| Compound | System | Method | Remark | Segregation energy from a substitutional site in bulk WSi2 (negative if bound) [eV] |
|---|---|---|---|---|
| S replacing Si at the (114)[11̄0] STGB in C11b WSi₂ | X_Si substitutional at the GB, distance to GB plane 1.7 Å, one X atom per 0.82 nm² | r²SCAN | not checked against measurements | -1.37 |
| Cl substituting for W at the coincidence interface of tetragonal WSi2(110) with Ti-terminated TiN(111) | substituting for W 0.3 Å from the interface plane, one solute atom per 0.71 nm², matched at 4:9 surface cells, rotated by 0.2°, TiN strained by 1.2% and 0.4% | r²SCAN | not checked against measurements; an idealized interface, with no sites tried inside the TiN; the solute relaxes over 1 Å off that site | -2.59 |